DFT results

Compound	System	Functional	Remark	Result
Si-I	interstitial carbon, net charge: +1, unpaired electrons: 1	PBEsol	from a small supercell, whose images affect the defect strongly	distance from C to Si (the nearest Si) 1.77 Å; stretching force constant between C and Si (the nearest Si) 19.6 eV/Å²; distance from C to Si (the 2nd to 3rd nearest Si) 1.84 Å; stretching force constant between C and Si (the 2nd to 3rd nearest Si) 13.5 eV/Å²
4H-SiC	4H, C(k) site	PBEsol	-	distance from C to Si (the 4 nearest Si) 1.89 Å; stretching force constant between C and Si (the 4 nearest Si) 10.2 eV/Å²